crystal  symmetry  system  functional  remark  result
In0.244Ga0.756As  F-43m  random alloy  r2SCAN+rVV10  -  average In–As nearest-neighbor distance 2.60 Å; average Ga–As nearest-neighbor distance 2.46 Å
MgPt3O6  Cmmm  F-for-O substitution (F_{O}), Wyckoff position 4j (0, 0.15, 0.5)  r2SCAN with HSE06 band edges  further charges may be stable  (+1/-1) thermodynamic transition level above the valence band edge 0.58 eV; (+1/-1) thermodynamic transition level below the conduction band edge 0.75 eV
Zn3Se2S  Cc  Se self-interstitial (Se_{i})  r2SCAN with HSE06 band edges  -  number of unpaired electrons per defect of charge +2 0.00; number of unpaired electrons per defect of charge +1 1; number of unpaired electrons per defect of charge 0 0.00
monoclinic hafnium oxide  -  complex formed by a Mg-for-Hf substitution and an In-for-Hf substitution (Mg_{Hf}–In_{Hf})  HSE06  the host may rearrange around In_Hf–Mg_Hf(0)  association energy (neutral defects, positive if bound) 0.95 eV
Ag2PdSnF8  P-1  (100) face, outermost layer Ag, subsurface F  r²SCAN  -  γ_surf 0.35 J/m^2
C20H4F10O6  P21/c  Cl-for-F substitution (Cl_{F}), Wyckoff site 4e at 0.1, 0.03, 0.67, growth conditions giving the lowest defect formation energy  r2SCAN+rVV10 with HSE06 band edges  -  formation energy for EF in the middle of the band gap 0.08 eV
Cu2SnTe3  Imm2  (101) face, outermost layer 2 Te, subsurface Te  r2SCAN+rVV10  -  WF 5.50 eV
hexagonal Li3P  P63/mmc  interstitial H, in the growth that favours it most  r2SCAN with HSE06 band edges  further charges may be stable  E_form at the VBM (q = +1) 0.56 eV; E_form at the VBM (q = -1) 2.31 eV
Mg2ZnAs2  P3m1  (10-10) face, outermost layer half a layer of Mg, subsurface MgAs, from the bulk band edges  r²SCAN  -  EA 2.53 eV
CuAu-ordered copper aluminum disulfide  -  S on the Al site (S_{Al})  r2SCAN with HSE06 band edges  -  number of unpaired electrons per defect of charge 0 1; number of unpaired electrons per defect of charge -1 0.00; number of unpaired electrons per defect of charge -2 1; number of unpaired electrons per defect of charge -3 0.00
ZnBeSe2  I-42d  Zn vacancy diffusion, ion charge: 2, path: the easiest  r2SCAN on a learned potential's paths  -  migration barrier Em 0.98 eV
YInF6  Fm-3m  Sn-for-In substitution (Sn_{In})  HSE06  -  (+1/-1) thermodynamic transition level above the valence band edge 6.19 eV; (+1/-1) thermodynamic transition level below the conduction band edge 2.11 eV